With PBEsol on r²SCAN+rVV10 geometries, we obtain for Si-alloyed anatase TiO2 with 1 Si on the Ti sublattice per 8 formula units ((101) film at +2% biaxial strain, space group Cm, the ideal anatase cell's axes) (remark: not checked against measurements) an average Born effective charge of Ti along the a axis of 6.36 e, a site-averaged b-axis Born effective charge of titanium of 6.06 e, a ⟨Z*_cc⟩ of Ti of 5.54 e, an average Born effective charge of Si along the a axis of 4.89 e, a site-averaged b-axis Born effective charge of silicon of 4.86 e and a ⟨Z*_cc⟩ of Si of 4.43 e. Calculations on rutile TiO2 ((101) film strained 50% of the way to the lattice of IrO2, space group P21/c, the ideal rutile cell's axes) with PBEsol on r²SCAN+rVV10 geometries (remark: not checked against measurements) yield an average Born effective charge of Ti along the a axis of 6.40 e, a site-averaged b-axis Born effective charge of titanium of 6.24 e, a ⟨Z*_cc⟩ of Ti of 7.63 e, an average Born effective charge of O along the a axis of -3.20 e, a site-averaged b-axis Born effective charge of oxygen of -3.12 e and a ⟨Z*_cc⟩ of O of -3.82 e. With PBEsol on r²SCAN+rVV10 geometries, we obtain for perovskite SrTiO3:Ca (4 Ca_Sr per 8 f.u.) (one special quasirandom structure, (110) film biaxially strained by 0%, Pm phase, pseudocubic a ≤ b) (remark: not checked against measurements; for one orientation of the dopants) an average Born effective charge of Ti along the a axis of 6.84 e, a site-averaged b-axis Born effective charge of titanium of 5.90 e, a ⟨Z*_cc⟩ of Ti of 6.82 e, an average Born effective charge of O along the a axis of -3.12 e, a site-averaged b-axis Born effective charge of oxygen of -2.82 e and a ⟨Z*_cc⟩ of O of -3.12 e. With PBEsol on r²SCAN+rVV10 geometries, we obtain for perovskite SrTiO3:Ca (4 Ca_Sr per 8 f.u.) (one quasi-random cell, (001) film clamped to the lattice of SrMoO3, space group Pm, pseudocubic axes a ≤ b) (remark: not checked against measurements; for one orientation of the dopants) an average Born effective charge of Ti along the a axis of 5.40 e, a site-averaged b-axis Born effective charge of titanium of 5.87 e, a ⟨Z*_cc⟩ of Ti of 6.66 e, an average Born effective charge of O along the a axis of -2.66 e, a site-averaged b-axis Born effective charge of oxygen of -2.82 e and a ⟨Z*_cc⟩ of O of -3.05 e. Calculations on TiO2 (anatase, 8 f.u.) with Sc on 1 of the Ti sites and 1 Li in interstitial positions (space group P1, fully optimized lattice, most stable atomic arrangement found, axes referred to ideal anatase with a ≤ b) with PBEsol on r²SCAN+rVV10 geometries (remark: not checked against measurements; functionals give different space groups) yield an average Born effective charge of Ti along the a axis of 6.43 e, a site-averaged b-axis Born effective charge of titanium of 6.34 e, a ⟨Z*_cc⟩ of Ti of 5.52 e, an average Born effective charge of Sc along the a axis of 4.33 e, a site-averaged b-axis Born effective charge of scandium of 4.34 e and a ⟨Z*_cc⟩ of Sc of 4.15 e. With PBEsol on r²SCAN+rVV10 geometries, we obtain for rutile-structured TiO2 ((111) film clamped to the lattice of SnO2, space group Cc, the ideal rutile cell's axes a ≤ b) (remark: not checked against measurements) an average Born effective charge of Ti along the a axis of 5.35 e, a site-averaged b-axis Born effective charge of titanium of 5.35 e, a ⟨Z*_cc⟩ of Ti of 7.12 e, an average Born effective charge of O along the a axis of -2.68 e, a site-averaged b-axis Born effective charge of oxygen of -2.68 e and a ⟨Z*_cc⟩ of O of -3.56 e. Calculations on rutile TiO2 with 1 Ti replaced by Sc and 1 O by Cl in a supercell of 8 formula units (lowest-energy configuration found, relaxed to zero stress, space group Cm, parent rutile axes with a ≤ b) with PBEsol on r²SCAN+rVV10 geometries (remark: not checked against measurements) yield an average Born effective charge of Ti along the a axis of 5.67 e, a site-averaged b-axis Born effective charge of titanium of 5.59 e, a ⟨Z*_cc⟩ of Ti of 6.52 e, an average Born effective charge of Sc along the a axis of 4.26 e, a site-averaged b-axis Born effective charge of scandium of 4.30 e and a ⟨Z*_cc⟩ of Sc of 5.90 e. With PBEsol on r²SCAN+rVV10 geometries, we obtain for rutile TiO2 with 1 Ge for Ti in 8 formula units ((101) film clamped to the lattice of SnO2, space group P1, the ideal rutile cell's axes) (remark: not checked against measurements) an average Born effective charge of Ti along the a axis of 5.13 e, a site-averaged b-axis Born effective charge of titanium of 5.17 e, a ⟨Z*_cc⟩ of Ti of 7.02 e, an average Born effective charge of Ge along the a axis of 4.73 e, a site-averaged b-axis Born effective charge of germanium of 4.73 e and a ⟨Z*_cc⟩ of Ge of 5.45 e. Calculations on rutile TiO2 with 2 Sr for Ti and 2 O vacancies in 8 formula units (lowest arrangement found, stress-free, space group P1, the ideal rutile cell's axes a ≤ b) with PBEsol on r²SCAN+rVV10 geometries (remark: not checked against measurements; the rutile cell is probably only metastable; the rutile cell is partly reconstructed; functionals give different forms of the rutile cell) yield an average Born effective charge of Ti along the a axis of 4.34 e, a site-averaged b-axis Born effective charge of titanium of 4.98 e, a ⟨Z*_cc⟩ of Ti of 5.23 e, an average Born effective charge of Sr along the a axis of 2.78 e, a site-averaged b-axis Born effective charge of strontium of 2.62 e and a ⟨Z*_cc⟩ of Sr of 2.55 e. Calculations on perovskite SrTiO3 with 2 Ga for Ti and 1 O vacancy in 4 formula units (lowest arrangement found, stress-free, space group Amm2, pseudocubic axes a ≤ b ≤ c) with PBEsol on r²SCAN+rVV10 geometries (remark: not checked against measurements) yield an average Born effective charge of Ti along the a axis of 5.22 e, a site-averaged b-axis Born effective charge of titanium of 6.85 e, a ⟨Z*_cc⟩ of Ti of 4.50 e, an average Born effective charge of O along the a axis of -2.60 e, a site-averaged b-axis Born effective charge of oxygen of -2.74 e and a ⟨Z*_cc⟩ of O of -2.40 e. With PBEsol on r²SCAN+rVV10 geometries, we obtain for rutile-structured TiO2 ((101) film strained 50% of the way to the lattice of RhO2, space group P21/c, the ideal rutile cell's axes) (remark: not checked against measurements) an average Born effective charge of Ti along the a axis of 6.41 e, a site-averaged b-axis Born effective charge of titanium of 6.27 e, a ⟨Z*_cc⟩ of Ti of 7.62 e, an average Born effective charge of O along the a axis of -3.20 e, a site-averaged b-axis Born effective charge of oxygen of -3.14 e and a ⟨Z*_cc⟩ of O of -3.81 e. Calculations on rutile TiO2 with 2 Ti replaced by B and 1 oxygen vacancy in a supercell of 16 formula units (lowest-energy configuration found, relaxed to zero stress, space group P1, parent rutile axes with a ≤ b) with PBEsol on r²SCAN+rVV10 geometries (remark: not checked against measurements) yield an average Born effective charge of Ti along the a axis of 5.81 e, a site-averaged b-axis Born effective charge of titanium of 5.92 e, a ⟨Z*_cc⟩ of Ti of 6.62 e, an average Born effective charge of B along the a axis of 2.41 e, a site-averaged b-axis Born effective charge of boron of 2.34 e and a ⟨Z*_cc⟩ of B of 3.87 e.